| crystal | space group | system | functional | remark | result | lab value |
|---|---|---|---|---|---|---|
| Mg2ZnSi2 | P2/c, #13 | - | PET-OMAD-S (machine-learned potential) | - | E_f 0.05 eV per atom | - |
| InS | P63/mmc, #194 | ultrathin sheet, 4-layer | PET-MAD-S 1.6+D3(BJ) (machine-learned potential) | - | energy of cleavage 0.32 J/m2 | - |
| SiO2 | Cc | (010) surface, 4.4 Å film | HSE06@PBE | - | CBM depth below vacuum 2.34 eV | SiO2 (amorphous): electron affinity = 0.9 eV (298 K) |
| ordered WSe1.5Te0.5 | P3m1, #156 | arsenic-for-selenium substitution (site 3 of 3), x_As = 16.7% | HSEsol | - | calculated electronic gap between occupied and empty levels 0.000 eV | - |
| rock-salt MgSe | Fm-3m | neutral Mg interstitial, 32-atom cell | DFT-r2SCAN | doubtful: the moment doesn't fit the electron count, so bands are partly filled on this k-mesh | total spin moment per cell 0.889 μ_B; largest atomic spin magnetic moment 0.027 μ_B | - |
| HfTa2C3 | P-3m1 | (10-10) surface, 5.5 Å film | DFT-PBE | - | density of electronic states g(E) within roughly 0.2 eV on either side of the Fermi level 0.515 states/eV per atom | - |
| Mo5Ge3 | I4/mcm | - | DFT-r2SCAN | - | density of electronic states g(E) within roughly 0.4 eV on either side of the Fermi level 0.608 states/eV per atom | - |
| MnBi2S2Te2 | R3m, #160 | ultrathin sheet, 1L | DFT (LDA) | - | E_f -0.21 eV per atom | - |